Q: What does RPBE give for a tetragonal CeNi2As2(001) slab (I4/mmm) (slab: large)?
A: The DFT (RPBE) adsorption energy for H* is 0.275 eV.

Task: estimate the r2SCAN+rVV10 result for a trigonal BaSr2MgSi2O8(01-11) slab (P-3m1) (remark: about 2.4 eV more on a face of like energy).
Answer: semi-local DFT electron affinity (EA) -1.65 eV and semi-local DFT ionization potential (IP) 4.13 eV

Q: What does r²SCAN give for orthorhombic Cd2SnGeN4 (Pmn21)?
A: The bulk elastic modulus is 145 GPa.

Q: What does r2SCAN+rVV10 give for Si2Te (I-42m)?
A: The modulus of elasticity in shear is 20 GPa and the elastic modulus (E) is 52 GPa.

Task: estimate the r2SCAN+U with independent particles and HSE06's gap, at 589 nm result for monoclinic Gd2MoO6 (C2/c) (gap: HSE06, wavelength: 589, thickness: 500).
Answer: real part of the refractive index at 589 nm (provided the direct gap exceeds the photon energy) 2.22 and optical birefringence at λ = 589 nm (provided ħω is below the direct bandgap) 0.105

Task: estimate the a search for surface states (r2SCAN) result for orthorhombic BaHf4N6 (Cmcm).
Answer: theoretical energy depth to which empty surface states extend into the bandgap 0.00 eV, theoretical extension of filled surface states into the gap from the valence band edge 0.28 eV and theoretical part of the energy gap Eg taken up by surface states 0.28 eV

Task: estimate the r2SCAN+rVV10 result for hexagonal KAu6In4 (P-6).
Answer: bulk elastic modulus 85 GPa

Task: estimate the r²SCAN result for hexagonal Mn3Al9Ge (P63/mmc).
Answer: ΔHf -0.2 eV/atom

Task: estimate the HSE06 result for monoclinic Cu2CdSnSeS3 (Cm).
Answer: theoretical bandgap energy 1.0 eV

Task: estimate the r2SCAN+DMFT at 600 K with a fixed double counting result for Nb2MnFe3 (P63/mmc) (double counting: fixed, kelvin: 600).
Answer: DMFT magnetic-ion character of the band-edge states (lesser of the two edge values, 0 if there is no gap or a broad band defines it) 0.00 %

Task: estimate the r2SCAN+rVV10 result for triclinic PbC2O4 (P-1).
Answer: modulus of elasticity in shear 15 GPa and elastic modulus (E) 39 GPa

Task: estimate the the study of a defect (r2SCAN, against HSE06's band edges) result for interstitial Zn in Ca4GeN4 (P21/c).
Answer: energy of formation of the defect with the Fermi energy at the gap centre, in the growth limit that favours it 2.08 eV and interstitial formation energy at mid-gap (elemental reference) 1.78 eV